DFT results

compound; case; functional; remark; result
Mg substituting for Si at the (112)[1-10] symmetric tilt grain boundary in C11b WSi2; one solute atom per 0.82 nm²; RPBE; "not checked against measurements; the solute relaxes over 1 Å off that site"; segregation energy from a substitutional site in bulk WSi2 (negative if bound) (most stable site) -0.55 eV
Mn in place of W at the coincidence heterointerface of tetragonal WSi2(110) and Si-terminated zinc-blende (3C) SiC(111); solute on the most compressed W site, one per 0.71 nm², 4:9 cell match, 0.2° rotation, SiC strain -1.7% and -2.5%; DFT (r2SCAN); "not checked against measurements; an idealized interface, with no sites tried inside the SiC"; segregation energy from a substitutional site in bulk WSi2 (negative if bound) -1.08 eV